First-principles data

La2MnGa6 in Fm-3m was studied in LDA (remark: doubtful: it includes the strain energy of another functional's geometry), where its E_form equals -0.6 eV atom⁻¹. Within GGA-PBE, MoNi4 in I4/m is found to have an E_form of -0.1 eV atom⁻¹. Within r²SCAN, SiGeS4O12 in P-1 is found to have an E_form of -1.5 eV atom⁻¹. Within r2SCAN+D3(BJ), WMoS2Se2 in Pm is found to have an E_form of -0.8 eV atom⁻¹. Within LDA, cadmium(II) chloride in R-3m (remark: doubtful: it includes the strain energy of another functional's geometry) is found to have an E_form of -1.2 eV atom⁻¹. In experiments on it, the formation enthalpy is -92.149 kcal/mol, or -1.332 eV/atom (298 K). ScInN2 in Pmm2 was studied in r²SCAN, where its E_form equals -1.0 eV atom⁻¹. Within LDA, Nb2Mo2S3Se2Te3 in Pm (remark: doubtful: it includes the strain energy of another functional's geometry) is found to have an E_form of -0.8 eV atom⁻¹. Within GGA-PBEsol, CaZn2Cu3 in Cmmm is found to have an E_form of -0.2 eV atom⁻¹.